DFT (r2SCAN) predicts that K<sub>2</sub>UTcO<sub>6</sub> (P-1) has a density of 5.31 g/cm3, a ΔE vs. competing phases of 110 meV/atom and an energy of cohesion of 5.46 eV/atom.
r²SCAN+rVV10 predicts that AgPd<sub>2</sub>Br<sub>5</sub> (Fdd2) (no spin) has a density of 5.88 g/cm3 and an energy of cohesion of 2.78 eV/atom.
r²SCAN+rVV10 predicts that Na<sub>8</sub>SnO<sub>6</sub> (R-3) has a density of 3.54 g/cm3, a ΔE vs. competing phases of 51 meV/atom and an energy of cohesion of 3.55 eV/atom.
DFT-PBE predicts that Hf<sub>3</sub>Pt<sub>15</sub>Cu<sub>2</sub> (P4mm) has a density of 18.88 g/cm3, a ΔE vs. competing phases of 21 meV/atom, an energy of cohesion of 6.14 eV/atom and a N(E<sub>F</sub>) of 0.80 per eV per atom.
DFT (r2SCAN) predicts that MgCrAs (P4/nmm) has a density of 4.28 g/cm3, a ΔE vs. competing phases of 207 meV/atom, an energy of cohesion of 3.01 eV/atom and a N(E<sub>F</sub>) of 0.01 per eV per atom.
r²SCAN+rVV10 gives ordered K<sub>2.5</sub>Na<sub>0.5</sub>P (P3m1) a density of 1.78 g/cm3, a ΔE vs. competing phases of 41 meV/atom and an energy of cohesion of 1.95 eV/atom.
r²SCAN+U gives Rb<sub>3</sub>Mo<sub>2</sub>Cl<sub>9</sub> (P-3m1) a density of 3.24 g/cm3 and a ΔE vs. competing phases of 27 meV/atom.
DFT-PBE gives Cs2ZrTe3 (Cmcm) a density of 4.37 g/cm3, a ΔE vs. competing phases of -106 meV/atom and an energy of cohesion of 3.55 eV/atom.
r²SCAN+U predicts that Ni<sub>2</sub>MnO<sub>4</sub> (Cmmm) has a density of 5.51 g/cm3.
DFT (r2SCAN) predicts that MgNi4Ga3 (Im-3m) has a density of 7.97 g/cm3, a ΔE vs. competing phases of 22 meV/atom, an energy of cohesion of 3.95 eV/atom and a N(E<sub>F</sub>) of 0.47 per eV per atom.
DFT (r2SCAN) gives scheelite-type SrZnF<sub>4</sub> a density of 4.41 g/cm3, a ΔE vs. competing phases of 17 meV/atom and an energy of cohesion of 4.53 eV/atom.
PBE0 predicts that HfZr<sub>2</sub>Si<sub>3</sub>O<sub>12</sub> (Fddd) has a density of 5.42 g/cm3.